[rev-vdW-DF2] CH3OH on CH2CHCHCH2-precovered Mo(110) (1.8 CH2CHCHCH2/nm²), 1.12 nm² cell (remark: the layer has a lower arrangement that the search missed): Bader charge on the adsorbate (net) = -0.06 e, adsorbate-induced work function change = -0.44 eV, highest harmonic wavenumber of the adsorbate = 3319 1/cm
[rev-vdW-DF2] NO adsorbed on (111)-oriented iridium after prior adsorption of 1.9 C₅H₅ groups per nm², 1.61 nm² cell (remark: the layer has a lower arrangement that the search missed): Bader charge on the adsorbate (net) = -0.65 e, adsorbate-induced work function change = 0.17 eV, highest harmonic wavenumber of the adsorbate = 1364 1/cm
[rev-vdW-DF2] CH2 on CH2CHCH2-precovered Ru(0001) (2.9 CH2CHCH2/nm²), 1.02 nm² cell: Bader charge on the adsorbate (net) = -0.50 e, adsorbate-induced work function change = -0.08 eV, highest harmonic wavenumber of the adsorbate = 2921 1/cm
[rev-vdW-DF2] Al(N(CH3)2)(acac) adsorbed on Al/Cu-terminated θ-CuAl2(101), acac: acetylacetonate: Bader charge on the adsorbate (net) = -0.95 e, adsorption-induced work function change at a coverage of one adsorbate per 1.88 nm² = -0.43 eV, highest harmonic wavenumber of the adsorbate = 3049 1/cm
[rev-vdW-DF2] N2O on CO-precovered Rh(111) (9.9 CO/nm²), 1.01 nm² cell: Bader charge on the adsorbate (net) = 0.01 e, adsorbate-induced work function change = -0.23 eV, highest harmonic wavenumber of the adsorbate = 2348 1/cm
[rev-vdW-DF2] Ta(CH3)Cl2/ε-TaN(10-11) (N-terminated surface): Bader charge on the adsorbate (net) = -0.22 e, adsorption-induced work function change at a coverage of one adsorbate per 1.12 nm² = -0.10 eV, highest harmonic wavenumber of the adsorbate = 2978 1/cm
[rev-vdW-DF2] PF* on Si-terminated Mo5Si3(110): Bader charge on the adsorbate (net) = -0.46 e, adsorption-induced work function change at a coverage of one adsorbate per 1.01 nm² = 0.34 eV, highest harmonic wavenumber of the adsorbate = 659 1/cm
[rev-vdW-DF2] cyclic C(O)CCH2CH2CHCCH2CH2 adsorbed on the Pt(111) surface: Bader charge on the adsorbate (net) = -0.20 e, adsorption-induced work function change at a coverage of one adsorbate per 1.29 nm² = -1.26 eV, highest harmonic wavenumber of the adsorbate = 3037 1/cm
[rev-vdW-DF2] CH3CHCH2N(CH3)CH3* on Al-terminated Ni2Al3(10-11): Bader charge on the adsorbate (net) = -0.88 e, adsorption-induced work function change at a coverage of one adsorbate per 1.21 nm² = -0.68 eV, highest harmonic wavenumber of the adsorbate = 3034 1/cm
[r²SCAN+rVV10] H2 adsorbed on aminated monoclinic HfO2(001), with 3.8 bridging NH2 and 3.8 bridging OH per nm², coverage 0.95 per nm², intact (remark: the surface is metastable, as it has a lower form): Bader charge on the adsorbate (net, positive for electron loss) = 0.00 e, vacuum-level change caused by the adsorbate = -0.04 eV